DFT results

Within r2SCAN+U, ZnNi4O5 (zinc nickel oxide) (space group C2/m) is found to have an rms displacement u_rms of O along [100] at T = 298 K of 0.070 Å, a root-mean-square displacement of oxygen atoms along b at 298 K of 0.070 Å and an rms displacement of O along c at 298 K of 0.070 Å.
Within r2SCAN+U, MgV4O9 (magnesium vanadium oxide) (space group P4/n) is found to have a single-axis rms displacement u_rms (Mg, 298 K) of 0.108 Å, a single-axis rms displacement u_rms (V, 298 K) of 0.071 Å and a single-axis rms displacement u_rms (O, 298 K) of 0.097 Å.